amorphous-phase InGaZnO4, O atom (bonded to 2 In and 2 Zn; 3.71 Å from the defect) at an O vacancy with one H 2.7 Å away (charge -1; as H on metal; the missing O was bonded to 1 In and 2 Zn; the metals nearest to the vacant site are Zn at 1.2 Å, Zn at 1.8 Å, In at 2.3 Å, Ga at 2.9 Å and Ga at 2.9 Å) by DFT (r2SCAN) (remark: not checked against measurements; a learned potential made the glass; metals trap two of the electrons, and in HSE06 such forms are almost never as stable as charge +1; without the cell's charged background, about 0.2 eV higher per unit of positive charge; with the core hole its sign may differ) -> initial-state chemical shift of the O 1s binding energy from its mean in the defect-free film -0.25 eV, initial-state O 1s core-level binding energy shift relative to the same atom in the defect-free structure -0.01 eV
a-Ga-Zn-O (cation ratio Ga:Zn = 2:1), O atom (bonded to 3 Ga; 3.52 Å from the defect) at an O vacancy (charge +2; the missing O was bonded to 2 Ga and 1 Zn; nearest metals Ga at 1.9 Å, Ga at 2.1 Å, Zn at 2.5 Å, Ga at 3.4 Å and Ga at 3.5 Å) by DFT (r2SCAN) (remark: not checked against measurements; a learned potential made the glass; without the cell's charged background, about 0.2 eV higher per unit of positive charge; with the core hole its sign may differ) -> initial-state chemical shift of the O 1s binding energy from its mean in the defect-free film 0.57 eV, initial-state O 1s core-level binding energy shift relative to the same atom in the defect-free structure -0.17 eV
amorphous In-Ga-Zn-O (In:Ga:Zn = 2:3:1), O atom (bonded to 1 In, 2 Ga and 1 Zn; 2.72 Å from the defect) at interstitial H (charge -1; as H on metal; nearest metals In at 1.9 Å, In at 2.0 Å, Ga at 3.0 Å, Ga at 3.2 Å and In at 3.4 Å) by DFT (r2SCAN) (remark: not checked against measurements; a learned potential made the glass; the structure isn't a minimum in HSE06; usually not the lowest form at this charge; without the cell's charged background, about 0.2 eV higher per unit of positive charge; with the core hole its sign may differ) -> initial-state chemical shift of the O 1s binding energy from its mean in the defect-free film -0.21 eV, initial-state O 1s core-level binding energy shift relative to the same atom in the defect-free structure -0.55 eV
amorphous In-Ga-Zn-O (In:Ga:Zn = 2:1:2), O atom (bonded to 1 In and 2 Ga; to 2 In and 2 Ga without the defect; 3.69 Å from the defect) at interstitial H (charge -1; as H on metal; nearest metals In at 1.8 Å, In at 2.2 Å, Ga at 2.7 Å, Zn at 2.8 Å and Ga at 2.9 Å) by DFT (r2SCAN) (remark: not checked against measurements; a learned potential made the glass; usually not the lowest form at this charge; without the cell's charged background, about 0.2 eV higher per unit of positive charge; with the core hole its sign may differ) -> initial-state chemical shift of the O 1s binding energy from its mean in the defect-free film 0.07 eV, initial-state O 1s core-level binding energy shift relative to the same atom in the defect-free structure -0.15 eV
amorphous In-Zn oxide (In:Zn = 1:5), O atom (bonded to 2 In and 2 Zn; 3.96 Å from the defect) at an O vacancy holding one H (charge +1; as H on metal; the missing O was bonded to 1 In and 3 Zn; nearest metals Zn at 2.1 Å, Zn at 2.2 Å, Zn at 2.4 Å, In at 2.4 Å and Zn at 3.1 Å) by DFT (r2SCAN) (remark: not checked against measurements; a learned potential made the glass; without the cell's charged background, about 0.2 eV higher per unit of positive charge; with the core hole its sign may differ) -> initial-state chemical shift of the O 1s binding energy from its mean in the defect-free film 0.25 eV, initial-state O 1s core-level binding energy shift relative to the same atom in the defect-free structure 0.46 eV
amorphous-phase Ga2O3, O atom (bonded to 3 Ga; to 4 Ga without the defect; 2.73 Å from the defect) at an O vacancy (charge 0; the missing O was bonded to 3 Ga; nearest metals Ga at 1.6 Å, Ga at 1.7 Å, Ga at 1.8 Å, Ga at 3.2 Å and Ga at 3.4 Å) by DFT (r2SCAN) (remark: not checked against measurements; a learned potential made the glass; with the core hole its sign may differ) -> initial-state chemical shift of the O 1s binding energy from its mean in the defect-free film -0.35 eV, initial-state O 1s core-level binding energy shift relative to the same atom in the defect-free structure -0.07 eV
amorphous In-Ga-Zn oxide (In:Ga:Zn = 1:4:1), O atom (neighbours Ga at 1.81 Å (which has 4 O), Zn at 1.92 Å (4 O), Zn at 1.97 Å (4 O); 2.63 Å from the defect) at an O vacancy (charge +2; the missing O was bonded to 2 Ga and 2 Zn; nearest metals Ga at 2.0 Å, Zn at 2.4 Å, Ga at 2.8 Å, Zn at 2.9 Å and Zn at 3.3 Å) by DFT (r2SCAN) (remark: not checked against measurements; a learned potential made the glass; without the cell's charged background, about 0.2 eV higher per unit of positive charge; with the core hole its sign may differ) -> initial-state chemical shift of the O 1s binding energy from its mean in the defect-free film -0.10 eV, initial-state O 1s core-level binding energy shift relative to the same atom in the defect-free structure 0.55 eV
amorphous In-Ga-Zn-O (In:Ga:Zn = 1:3:6), O atom (bonded to 1 Ga and 2 Zn; 3.59 Å from the defect) at an O vacancy holding two H (charge +2; as one H on metal and a hydroxyl; the missing O was bonded to 3 In and 1 Zn; nearest metals In at 2.2 Å, In at 2.4 Å, Zn at 2.5 Å, In at 3.1 Å and In at 3.2 Å) by DFT (r2SCAN) (remark: not checked against measurements; a learned potential made the glass; without the cell's charged background, about 0.2 eV higher per unit of positive charge; with the core hole its sign may differ) -> initial-state chemical shift of the O 1s binding energy from its mean in the defect-free film -0.16 eV, initial-state O 1s core-level binding energy shift relative to the same atom in the defect-free structure 0.22 eV
a-In-Zn-O (cation ratio In:Zn = 2:1), O atom (bonded to 3 In and 1 Zn; 2.31 Å from the defect) at an O vacancy holding two H (charge 0; as two H on metals; the missing O was bonded to 4 In; nearest metals In at 1.9 Å, In at 2.1 Å, In at 2.4 Å, In at 2.6 Å and In at 3.4 Å) by DFT (r2SCAN) (remark: not checked against measurements; a learned potential made the glass; with the core hole its sign may differ) -> initial-state chemical shift of the O 1s binding energy from its mean in the defect-free film 0.27 eV, initial-state O 1s core-level binding energy shift relative to the same atom in the defect-free structure -0.30 eV
a-In-Ga-O (cation ratio In:Ga = 1:5), O atom (bonded to 3 Ga; 3.06 Å from the defect) at an O vacancy holding one H (charge +1; as H on metal; the missing O was bonded to 3 Ga; nearest metals Ga at 1.9 Å, Ga at 2.1 Å, Ga at 2.4 Å, Ga at 3.4 Å and Ga at 3.6 Å) by DFT (r2SCAN) (remark: not checked against measurements; a learned potential made the glass; includes a lasting rearrangement of the glass; without the cell's charged background, about 0.2 eV higher per unit of positive charge; with the core hole its sign may differ) -> initial-state chemical shift of the O 1s binding energy from its mean in the defect-free film 0.80 eV, initial-state O 1s core-level binding energy shift relative to the same atom in the defect-free structure 0.21 eV
amorphous In-Ga-Zn-O (In:Ga:Zn = 2:1:3), O atom (neighbours Ga at 1.82 Å (which has 4 O), Zn at 1.95 Å (5 O), Zn at 2.06 Å (4 O), In at 2.14 Å (6 O)), defect-free, quenched sample 5 by DFT (r2SCAN) (remark: not checked against measurements; a learned potential made the glass) -> initial-state chemical shift of the O 1s binding energy from its mean in the defect-free film 0.11 eV
a-In-Ga-O (cation ratio In:Ga = 1:1), O atom (bonded to 4 In; to 2 In and 1 Ga without the defect; 3.09 Å from the defect) at an O vacancy holding one H (charge -1; as H on metal; the missing O was bonded to 1 In and 2 Ga; nearest metals Ga at 2.0 Å, Ga at 2.2 Å, In at 2.3 Å, In at 2.8 Å and In at 3.5 Å) by DFT (r2SCAN) (remark: not checked against measurements; a learned potential made the glass; metals trap two of the electrons, and in HSE06 such forms are almost never as stable as charge +1; includes a lasting rearrangement of the glass; without the cell's charged background, about 0.2 eV higher per unit of positive charge; with the core hole its sign may differ) -> initial-state chemical shift of the O 1s binding energy from its mean in the defect-free film -0.30 eV, initial-state O 1s core-level binding energy shift relative to the same atom in the defect-free structure -0.04 eV